DFT results

crystal & case & functional & remark & O 1s XPS binding energy shift vs. the mean over O atoms in the defect-free film [eV] \\
\hline
amorphous InGaZnO4 (cooled at 270 K/ps) & O atom (neighbours Ga at 1.80 Å (which has 4 O), Zn at 1.93 Å (5 O), In at 2.10 Å (6 O)), defect-free, quenched sample 2 & LAK ΔSCF on r²SCAN geometries & not checked against measurements; a learned potential made the glass & -0.48 \\